Calculated properties

| Formula | System | Theory | Remark | Result |
|---|---|---|---|---|
| H-covered Ge(001)-2×1 | reaction Si3H8(g) + H* → SiH3* + Si2H6(g) (exchange with a surface group; the two bonds swap partners) at a surface Sn atom next to Ge, 2.56 nm² surface cell | transition-state theory on ωB97M-V//r²SCAN+rVV10 with a CCSD(T) cluster correction | not checked against measurements | log10 of the number of barrier crossings per second per free site from the gas at 1 Torr, 300 °C -12.3; log10 of the number of barrier crossings per second per free site from the gas at 1 Torr, 400 °C -10.3; log10 of the number of barrier crossings per second per free site from the gas at 1 Torr, 500 °C -8.7; log10[k(300 °C)/s⁻¹], starting from the adsorbed state -5.0; log10[k(400 °C)/s⁻¹], starting from the adsorbed state -2.3; log10[k(500 °C)/s⁻¹], starting from the adsorbed state -0.3 |
| β-Si3N4(0001) with NH2 and NH coverages of 6.0 and 6.0 nm⁻² | etch step (*N)2(*NH)Sn(NH2) + HF(g) → (*N)2(*NH)SnF + NH3(g) (HF replacing NH2; Sn in place of the reacting Si atom), 1.50 nm² surface cell | transition-state theory on RPBE//r²SCAN+rVV10 | r2SCAN+rVV10 missed its lab check on barriers | decadic logarithm of the barrier-crossing frequency per vacant site in s⁻¹ from the gas at 1 Torr and 600 °C 3.3; log base 10 of the per-second reaction rate constant of the adsorbed species at 25 °C 6.3; log base 10 of the per-second reaction rate constant of the adsorbed species at 250 °C 9.0; log base 10 of the per-second reaction rate constant of the adsorbed species at 600 °C 10.5 |
| (101)-oriented alpha-cristobalite SiO2 with a silanol number of 4.9 OH/nm2 (all single silanols) | reaction O-SiCl3* + N2H4 → O-SiCl2(NHNH2)* + HCl (co-reactant's ligand exchange; following O-H* + SiCl4 → O-SiCl3* + HCl; the grafted Si is bonded to one O of the surface), 1.63 nm² supercell | transition-state theory on HSE06-D3(BJ)//r²SCAN+rVV10 with a CCSD(T) cluster correction | r2SCAN+rVV10 missed its lab check on barriers; a lower path may exist; the products lie above the transition state | log10 of the number of barrier crossings per second per free site from the gas at 1 Torr and 200 °C 2.3; log10 of the number of barrier crossings per second per free site from the gas at 1 Torr and 300 °C 2.0; log10 of the number of barrier crossings per second per free site from the gas at 1 Torr and 400 °C 1.9; base-10 log of the elementary-step rate constant, in s⁻¹, from the adsorbed initial state at 100 °C 2.1; base-10 log of the elementary-step rate constant, in s⁻¹, from the adsorbed initial state at 200 °C 4.2; base-10 log of the elementary-step rate constant, in s⁻¹, from the adsorbed initial state at 300 °C 5.6 |
| C(111):H diamond | reaction NH2(g) + H* → NH3(g) (abstraction by a radical) at a surface C atom, 0.88 nm² surface cell | transition-state theory on rev-vdW-DF2//r²SCAN+rVV10 | r2SCAN+rVV10 missed its lab check on barriers | log10 of the number of barrier crossings per second per free site from the gas at 1 Torr, 700 °C 4.9; log10 of the number of barrier crossings per second per free site from the gas at 1 Torr, 900 °C 4.8; log10 of the number of barrier crossings per second per free site from the gas at 1 Torr, 1100 °C 4.7 |
| clean GaP(110) | reaction Bi(CH3)3(g) → Bi(CH3)2* + CH3* (dissociative adsorption; Bi(CH3)2 goes to the P atom and CH3 to the Ga atom) at two bonded surface atoms (bare Ga and bare P), 1.25 nm² cell | transition-state theory on HSE06-D3(BJ)//r²SCAN+rVV10 | r2SCAN+rVV10 missed its lab check on barriers | log10 of the number of barrier crossings per second per free site from the gas at 1 Torr and 400 °C 0.7; log10 of the number of barrier crossings per second per free site from the gas at 1 Torr and 550 °C 0.8; log10 of the number of barrier crossings per second per free site from the gas at 1 Torr and 700 °C 0.8; base-10 log of the elementary-step rate constant, in s⁻¹, from the adsorbed initial state at 400 °C 3.5; base-10 log of the elementary-step rate constant, in s⁻¹, from the adsorbed initial state at 550 °C 5.1; base-10 log of the elementary-step rate constant, in s⁻¹, from the adsorbed initial state at 700 °C 6.2 |
| Si(110):H (1 H per top Si) | etch step (*Si)(*SiH)Si(OH)2 + HF(g) → (*Si)SiF(OH)2 + *SiH2 (HF breaking the Si-Si chain bond; once the site has reacted with 1 H2O), 1.25 nm² surface cell | transition-state theory on HSE06-D3(BJ)//r²SCAN+rVV10 with a CCSD(T) cluster correction | r2SCAN+rVV10 missed its lab check on barriers | decadic logarithm of the barrier-crossing frequency per vacant site in s⁻¹ from the gas at 1 Torr and 25 °C -20.8; decadic logarithm of the barrier-crossing frequency per vacant site in s⁻¹ from the gas at 1 Torr and 250 °C -10.7; decadic logarithm of the barrier-crossing frequency per vacant site in s⁻¹ from the gas at 1 Torr and 600 °C -5.3; log base 10 of the per-second reaction rate constant of the adsorbed species at 25 °C -17.8; log base 10 of the per-second reaction rate constant of the adsorbed species at 250 °C -4.8; log base 10 of the per-second reaction rate constant of the adsorbed species at 600 °C 2.2 |
| bare anatase TiO2(101) slab | etch step CF3I(g) → CF3 (on 1 O and 1 Ti) + I (on 1 Ti) (CF3I breaking its C-I bond), 1.16 nm² surface cell | transition-state theory on RPBE//r²SCAN+rVV10 | not checked against measurements | decadic logarithm of the barrier-crossing frequency per vacant site in s⁻¹ from the gas at 1 Torr and 25 °C -41.7; decadic logarithm of the barrier-crossing frequency per vacant site in s⁻¹ from the gas at 1 Torr and 250 °C -23.1; decadic logarithm of the barrier-crossing frequency per vacant site in s⁻¹ from the gas at 1 Torr and 600 °C -13.0 |
| Si0.5Ge0.5(100)(2×1) with one F per dimer atom | etch step F2(g) → F (on a further Si and a further Ge) + F (on the site's own Ge), with the surface's Si-Ge parted (the first reaction of F2 near the Ge-Ge back bond of (*Ge)GeF3; once the site has reacted with 2 F2), 1.22 nm² surface cell | transition-state theory on RPBE//r²SCAN+rVV10 | r2SCAN+rVV10 missed its lab check on barriers; a lower path may exist; another bond may react more easily; one random arrangement of the alloy; the saddle may be that of another motion | common logarithm of the reaction frequency per free site in s⁻¹ at 25 °C, gas supplied at 1 Torr -1.6; common logarithm of the reaction frequency per free site in s⁻¹ at 250 °C, gas supplied at 1 Torr 0.6; common logarithm of the reaction frequency per free site in s⁻¹ at 600 °C, gas supplied at 1 Torr 1.9 |
| Ge(111):H (1 H per top Ge) | etch step (*Ge)SiH2(OH) + HF(g) → *GeH + SiH2F(OH)(g) (HF breaking the last Si-Ge back bond), 1.25 nm² surface cell | transition-state theory on r²SCAN+rVV10 | this method missed its lab check on barriers | decadic logarithm of the barrier-crossing frequency per vacant site in s⁻¹ from the gas at 1 Torr and 25 °C -14.4; decadic logarithm of the barrier-crossing frequency per vacant site in s⁻¹ from the gas at 1 Torr and 250 °C -7.2; decadic logarithm of the barrier-crossing frequency per vacant site in s⁻¹ from the gas at 1 Torr and 600 °C -3.3; log base 10 of the per-second reaction rate constant of the adsorbed species at 25 °C -11.2; log base 10 of the per-second reaction rate constant of the adsorbed species at 250 °C -1.3; log base 10 of the per-second reaction rate constant of the adsorbed species at 600 °C 4.0 |
| amorphous HfO2 with 6.7 OH per nm² | reaction O-AlMe2* + H2O → O-AlMe(OH)* + CH4 (co-reactant's ligand exchange; following O-H* + AlMe3 → O-AlMe2* + CH4; the grafted Al is bonded to one O and one OH of the surface), 1.19 nm² cell | transition-state theory on ωB97M-V//r²SCAN+rVV10 | r2SCAN+rVV10 missed its lab check on barriers; a higher saddle may lie on the way; one patch of a glass that a learned potential made; the barrier may be largely the molecule's release from another site; this method's largest rise lies between other states | log10 of the number of barrier crossings per second per free site from the gas at 1 Torr, 100 °C -1.3; log10 of the number of barrier crossings per second per free site from the gas at 1 Torr, 200 °C -0.7; log10 of the number of barrier crossings per second per free site from the gas at 1 Torr, 300 °C -0.3; log10 of the number of barrier crossings per second per free site from the gas at 1 Torr, 400 °C 0.0; log10[k(100 °C)/s⁻¹], starting from the adsorbed state 1.3; log10[k(200 °C)/s⁻¹], starting from the adsorbed state 3.8 |
| chlorinated α-Al2O3(0001), with 5.1 terminal Cl and 5.1 bridging OH per nm² | etch step *AlCl + HF(g) → *AlCl-F + H (on 1 O) (HF splitting its H-F bond), 1.37 nm² cell | transition-state theory on rev-vdW-DF2//r²SCAN+rVV10 | not checked against measurements; the saddle may be that of another motion | decadic logarithm of the barrier-crossing frequency per vacant site in s⁻¹ from the gas at 1 Torr and 25 °C 4.6; decadic logarithm of the barrier-crossing frequency per vacant site in s⁻¹ from the gas at 1 Torr and 250 °C 3.6; decadic logarithm of the barrier-crossing frequency per vacant site in s⁻¹ from the gas at 1 Torr and 600 °C 3.1; log base 10 of the per-second reaction rate constant of the adsorbed species at 25 °C 7.7; log base 10 of the per-second reaction rate constant of the adsorbed species at 250 °C 9.8; log base 10 of the per-second reaction rate constant of the adsorbed species at 600 °C 10.8 |
| H-covered 4H-SiC(0001) with one adatom bound to each topmost Si | etch step (*C)3Si• + BCl3(g) → (*C)3SiCl + BCl2(g) (the dangling bond taking Cl from BCl3), 0.98 nm² surface cell | transition-state theory on rev-vdW-DF2//r²SCAN+rVV10 | r2SCAN+rVV10 missed its lab check on barriers; on the hexagonally stacked one of this polytype's two terraces; semilocal DFT tends to lower or remove radicals' barriers | decadic logarithm of the barrier-crossing frequency per vacant site in s⁻¹ from the gas at 1 Torr and 25 °C -2.8; decadic logarithm of the barrier-crossing frequency per vacant site in s⁻¹ from the gas at 1 Torr and 250 °C -0.7; decadic logarithm of the barrier-crossing frequency per vacant site in s⁻¹ from the gas at 1 Torr and 600 °C 0.6; log base 10 of the per-second reaction rate constant of the adsorbed species at 25 °C 3.4; log base 10 of the per-second reaction rate constant of the adsorbed species at 250 °C 7.2; log base 10 of the per-second reaction rate constant of the adsorbed species at 600 °C 9.3 |
| fluorinated m-ZrO2(-111) with 18.0 F/nm² | ligand transfer F* + BCl3 → Cl* + BFCl2, which hands Cl to a top Zr atom (originally bonded to 5 F and 3 O; already with 1 Cl in place of as many F), 1.33 nm² surface cell | transition-state theory on rev-vdW-DF2//r²SCAN+rVV10 | r2SCAN+rVV10 missed its lab check on barriers; a lower path may exist; a surface atom is also pulled from its site; the starting surface has a lower form; the surface is metastable, as it has a lower form | common logarithm of the reaction frequency per free site in s⁻¹ at 150 °C, gas supplied at 1 Torr -5.5; common logarithm of the reaction frequency per free site in s⁻¹ at 250 °C, gas supplied at 1 Torr -4.3; common logarithm of the reaction frequency per free site in s⁻¹ at 350 °C, gas supplied at 1 Torr -3.5; log10 of the kinetic constant in s⁻¹ for the adsorbed molecule passing over the barrier at 150 °C 1.8; log10 of the kinetic constant in s⁻¹ for the adsorbed molecule passing over the barrier at 250 °C 3.6; log10 of the kinetic constant in s⁻¹ for the adsorbed molecule passing over the barrier at 350 °C 4.8 |
| W (110) surface, no adsorbates | etch step CH3F(g) → CH3 (on 3 W) + F (on 1 W) (CH3F breaking its C-F bond), 1.13 nm² surface cell | transition-state theory on r²SCAN+rVV10 | not checked against measurements | common logarithm of the reaction frequency per free site in s⁻¹ at 25 °C, gas supplied at 1 Torr -1.9; common logarithm of the reaction frequency per free site in s⁻¹ at 250 °C, gas supplied at 1 Torr 0.5; common logarithm of the reaction frequency per free site in s⁻¹ at 600 °C, gas supplied at 1 Torr 2.1; log10 of the kinetic constant in s⁻¹ for the adsorbed molecule passing over the barrier at 25 °C 1.3; log10 of the kinetic constant in s⁻¹ for the adsorbed molecule passing over the barrier at 250 °C 6.6; log10 of the kinetic constant in s⁻¹ for the adsorbed molecule passing over the barrier at 600 °C 9.5 |
| amorphous InGaZnO4 surface with 6.9 OH groups per square nanometer | reaction OH* + H2O2 → OOH* + H2O (surface group's replacement), 1.16 nm² supercell | transition-state theory on HSE06-D3(BJ)//r²SCAN+rVV10 | not checked against measurements; a higher saddle may lie on the way; one patch of a glass that a learned potential made; the products lie above the transition state | log10 of the number of barrier crossings per second per free site from the gas at 1 Torr and 200 °C 3.0; log10 of the number of barrier crossings per second per free site from the gas at 1 Torr and 300 °C 2.4; log10 of the number of barrier crossings per second per free site from the gas at 1 Torr and 400 °C 1.9; base-10 log of the elementary-step rate constant, in s⁻¹, from the adsorbed initial state at 100 °C 2.2; base-10 log of the elementary-step rate constant, in s⁻¹, from the adsorbed initial state at 200 °C 4.2; base-10 log of the elementary-step rate constant, in s⁻¹, from the adsorbed initial state at 300 °C 5.5 |
| bare monoclinic WO3(001) | reaction H2S → SH* + H* (dissociative adsorption), 1.08 nm² cell | transition-state theory on r²SCAN+rVV10 | this method missed its lab check on barriers | log10 of the number of barrier crossings per second per free site from the gas at 1 Torr, 100 °C -0.1; log10 of the number of barrier crossings per second per free site from the gas at 1 Torr, 200 °C 0.2; log10 of the number of barrier crossings per second per free site from the gas at 1 Torr, 300 °C 0.4; log10 of the number of barrier crossings per second per free site from the gas at 1 Torr, 400 °C 0.6; log10[k(100 °C)/s⁻¹], starting from the adsorbed state -0.1; log10[k(200 °C)/s⁻¹], starting from the adsorbed state 2.5 |
| GaAs(110) surface with every top-layer Ga capped by one OH and every top-layer As capped by one H | reaction O-H* + InMe3 → O-InMe2* + CH4 (first ligand exchange), 1.35 nm² surface cell | transition-state theory on HSE06-D3(BJ)//r²SCAN+rVV10 | r2SCAN+rVV10 missed its lab check on barriers | log10 of the number of barrier crossings per second per free site from the gas at 1 Torr, 100 °C 3.4; log10 of the number of barrier crossings per second per free site from the gas at 1 Torr, 200 °C 2.4; log10 of the number of barrier crossings per second per free site from the gas at 1 Torr, 300 °C 1.7; log10 of the number of barrier crossings per second per free site from the gas at 1 Torr, 400 °C 1.3; log10[k(100 °C)/s⁻¹], starting from the adsorbed state 3.5; log10[k(200 °C)/s⁻¹], starting from the adsorbed state 5.5 |
| a-Si2N2O (1.7 NH2 nm⁻², 3.4 OH nm⁻², 3.4 NH nm⁻²) | etch step (*N)(*O)2SiF + H2O(g) → (*N)(*O)SiF(OH) + *OH (H2O breaking the Si-O back bond), Si with F at 1.59 Å, O at 1.62 and 1.62 Å and N at 1.70 Å in the initial state, 1.62 Å bond ruptured, 1.18 nm² per cell | transition-state theory on RPBE//r²SCAN+rVV10 | r2SCAN+rVV10 missed its lab check on barriers; its edge-sharing tetrahedra may be unusually reactive; one patch of a glass that a learned potential made; one site of one small amorphous model; the surface is metastable, as it has a lower form | decadic logarithm of the barrier-crossing frequency per vacant site in s⁻¹ from the gas at 1 Torr and 250 °C -9.6; decadic logarithm of the barrier-crossing frequency per vacant site in s⁻¹ from the gas at 1 Torr and 600 °C -4.8; log base 10 of the per-second reaction rate constant of the adsorbed species at 25 °C -13.9; log base 10 of the per-second reaction rate constant of the adsorbed species at 250 °C -2.5; log base 10 of the per-second reaction rate constant of the adsorbed species at 600 °C 3.6 |
| otherwise clean AlSb(110) | reaction AsH3(g) + CH3* → AsH2* + CH4(g) (exchange with a surface group; the molecule's H atom bonds to the surface group's C atom, and the rest of the molecule stays on the surface) at a surface Al atom, a neighbouring Sb bears H, 1.61 nm² cell | transition-state theory on rev-vdW-DF2//r²SCAN+rVV10 | not checked against measurements | log10 of the number of barrier crossings per second per free site from the gas at 1 Torr, 400 °C -0.7; log10 of the number of barrier crossings per second per free site from the gas at 1 Torr, 550 °C -0.3; log10 of the number of barrier crossings per second per free site from the gas at 1 Torr, 700 °C 0.1; log10[k(400 °C)/s⁻¹], starting from the adsorbed state 4.8; log10[k(550 °C)/s⁻¹], starting from the adsorbed state 6.0; log10[k(700 °C)/s⁻¹], starting from the adsorbed state 6.9 |
| β-ZrF4(100) with one ZrF4 adunit | ligand transfer F* + SOCl2 → Cl* + SOFCl, which hands Cl to the added Zr atom (originally bonded to 6 F), 1.54 nm² surface cell | transition-state theory on RPBE//r²SCAN+rVV10 | r2SCAN+rVV10 missed its lab check on barriers; a higher saddle may lie on the way; the barrier may be largely the molecule's release from another site | common logarithm of the reaction frequency per free site in s⁻¹ at 150 °C, gas supplied at 1 Torr -13.6; common logarithm of the reaction frequency per free site in s⁻¹ at 250 °C, gas supplied at 1 Torr -10.9; common logarithm of the reaction frequency per free site in s⁻¹ at 350 °C, gas supplied at 1 Torr -9.0 |
| GaN(0001), with OH on three in four of the top Ga atoms and H2O on the rest | reaction O-H* + TiCl4 → O-TiCl3* + HCl (first ligand exchange), 1.05 nm² cell | transition-state theory on ωB97M-V//r²SCAN+rVV10 | r2SCAN+rVV10 missed its lab check on barriers; a higher saddle may lie on the way; other bonds change too; the polar slab has an unscreened field; the saddle may be that of another motion | log10 of the number of barrier crossings per second per free site from the gas at 1 Torr, 300 °C 0.7; log10 of the number of barrier crossings per second per free site from the gas at 1 Torr, 400 °C 0.8; log10[k(100 °C)/s⁻¹], starting from the adsorbed state -5.0; log10[k(200 °C)/s⁻¹], starting from the adsorbed state -1.0; log10[k(300 °C)/s⁻¹], starting from the adsorbed state 1.6; log10[k(400 °C)/s⁻¹], starting from the adsorbed state 3.5 |